Crystal	Symmetry	Theory	Remark	Enthalpy of formation [eV/atom]
SrZrAsPO8	Cm	MACE-MPA-0 (machine-learned potential)	-	-2.65
Ag₂Au₂Sn	Cm, #8	r2SCAN+rVV10	doubtful: it includes the strain energy of another functional's geometry	-0.05
Ga₂AlNSb₂	Imm2, #44	r2SCAN meta-GGA	-	-0.20
Pb₂Cd₃SSe₄	Imm2, #44	DFT (PBEsol)	-	-0.49